First-principles data

RhGdSi (space group Pnma, No. 62) by DFT-r2SCAN (remark: the magnetic order is undecided) => magnetic moment 2.42 μ_B/atom